Q: What does r2SCAN+rVV10 give for a two-dimensional structure of Hf<sub>2</sub>S<sub>3</sub>Se [P2<sub>1</sub>/m] (1 layer)?
A: The IP is 6.35 eV.

Task: estimate the PBEsol result for the (110) surface of Y2AuP2O [C2/m] (11.5 Å film).
Answer: theoretical bandgap 0.38 eV

Q: What does PET-MAD-S 1.6 (machine-learned potential) give for Y<sub>2</sub>HfC<sub>3</sub> [C2/m]?
A: The volume per atom is 15.1 A^3/atom.

Task: estimate the r2SCAN result for Cl substituting for Se (4-fold site) in Rh4InSe8 [I-4m2] (1 in 16).
Answer: length of lattice vector a 7.511 angstrom, unit-cell edge length c 10.63 angstrom, average bond length at the dopant site (4 nearest neighbors) 2.648 angstrom and ΔV<sub>atom</sub>/V<sub>atom</sub> 0.678 %